With DFT (LDA), we obtain for a slab cut parallel to the (010) plane of Ti₃V₂C₅ (film thickness ~8 Å) a calculated E_gap of 0.00 eV.
Calculations on a (101)-oriented MnIr₂Al₃ surface in P4/mmm (thickness t = 11.2 Å) with mBEEF yield a calculated E_gap of 0.00 eV.
Calculations on a slab cut parallel to the (101̄0) plane of Sr₂Pt₃Zn₆ (≈13-Å-thick layer with the outermost Pt substituted by Ag, indices in the ordered crystal's lattice basis) with DFT-r2SCAN yield a calculated E_gap of 0.00 eV.
Calculations on a (010)-oriented PdTeSe surface in P2₁/m (thickness t = 5.9 Å) with HLE17 yield a calculated E_gap of 0.00 eV.
With DFT-HSE06, we obtain for Pb₄SnSSe₄ in I4/m a calculated E_gap of 0.55 eV.
With DFT-HSE06, we obtain for Ca2SnS2O2 in Pbam a calculated E_gap of 1.91 eV.
With PBEsol+DMFT, we obtain for a (0001) film of Mn2Ga2Si (about 10 Å thick (on the ordered crystal's own axes), with In for the outermost Ga) a calculated E_gap of 0.00 eV.
Calculations on the (110) surface of MgTiIrGa in F-43m (19.7 Å film) with GAM yield a calculated E_gap of 0.00 eV.
Calculations on Sb₈TeSe₂ in C2/m with HSEsol yield a calculated E_gap of 0.00 eV.
Calculations on MgCu₃Zn₂ in P6₃/mmc with DFT-r2SCAN yield a calculated E_gap of 0.00 eV.
Calculations on a (110)-oriented Ba₂Pt₃ surface in Cmce (thickness t = 7.3 Å) with DFT-PBEsol yield a calculated E_gap of 0.00 eV.
With DFT-HSE06, we obtain for La₂Zn₂AlIn in Cm a calculated E_gap of 0.00 eV.
Calculations on a (100)-oriented HgZn₂SSe₂ surface in I4̄m2 (thickness t = 4.0 Å) with N12-SX yield a calculated E_gap of 2.53 eV.
Calculations on a (100)-oriented WMoCr surface in P4/nmm (thickness t = 9.1 Å) with mBEEF yield a calculated E_gap of 0.00 eV.
With DFT-HSE06, we obtain for TaCrN in P31m a calculated E_gap of 0.00 eV.
Calculations on a (112̄0)-oriented GaAl₂N₂P surface in P3m1 (thickness t = 10.0 Å) with HISS yield a calculated E_gap of 1.57 eV.
Calculations on a (001)-oriented lutetium scandium oxide surface in Pnma (thickness t = 10.6 Å) with DFT-r2SCAN yield a calculated E_gap of 3.95 eV.
With HSE06+D3, we obtain for a two-dimensional crystal of SbS₂ in C2/m (layer count 2) a calculated E_gap of 1.95 eV.
Calculations on the (110) surface of V8Ir in I4/mmm (6.3 Å film) with DFT-HSE06 yield a calculated E_gap of 0.00 eV.
Calculations on a (110)-oriented W₂IrPt surface in P4/mmm (thickness t = 5.8 Å) with HSE12s yield a calculated E_gap of 0.00 eV.
Experimentally, bulk CsBr (Pm-3m) has a band gap of 7.18 eV. With HSE12, we obtain for a (101̄0)-oriented caesium bromide surface in P6₃/mmc (thickness t = 12.9 Å) a calculated E_gap of 5.11 eV.
With HLE17, we obtain for a (101)-oriented ScV₂Ga₄ surface in I4/mmm (thickness t = 4.0 Å) a calculated E_gap of 0.00 eV.
Calculations on a (110)-oriented Co₂ZnAl₃ surface in P4/mmm (thickness t = 6.1 Å) with PBEsol+DMFT yield a calculated E_gap of 0.00 eV.
Calculations on AZTS in Pmc2₁ with DFT-HSE06 yield a calculated E_gap of 1.15 eV.